BeHgTe2 (No. 8) was studied in HSE, where its optical permittivity ε_opt equals 8.83, its RI equals 2.97, its birefringence equals 0.133, its R (below Eg) equals 0.246 and its electronic polarisability equals 19.2 Å³ per formula unit.
TaYO4 (No. 14) was studied in r²SCAN, where its average on-site IFC (Y) equals 215 N/m, its average on-site IFC (Ta) equals 492 N/m and its average on-site IFC (O) equals 221 N/m.
Within r2SCAN+rVV10, Hg2MgTe3 (No. 36) is found to have an average on-site IFC (Mg) of 79 N/m, an average on-site IFC (Hg) of 62 N/m and an average on-site IFC (Te) of 100 N/m.
MnY4OSe6 (No. 186) was studied in r²SCAN, where its vibrational free energy at 50 K equals 28 meV per atom, its vibrational free energy at 100 K equals 23 meV per atom, its vibrational free energy at 200 K equals 2 meV per atom, its vibrational free energy at 298 K equals -31 meV per atom, its vibrational free energy at 600 K equals -174 meV per atom and its vibrational free energy at 1000 K equals -424 meV per atom.